DFT results

Formula	Case	Functional	Remark	C_Q(¹⁷O) [MHz]	Asymmetry parameter of the nuclear quadrupole interaction
amorphous InGaZnO4 of low density (5.53 g/cm³)	O atom (bonded to 1 In, 1 Ga and 2 Zn; to 1 In, 1 Ga and 1 Zn without the defect; 3.34 Å from the defect) at an O vacancy (charge 0; the missing O was bonded to 2 In and 1 Ga; nearest metals In at 1.5 Å, Ga at 1.7 Å, In at 2.5 Å, Zn at 3.2 Å and In at 3.5 Å)	r2SCAN	such values missed their lab check; a learned potential made the glass; the sign means little, as η is near 1	2.69	0.92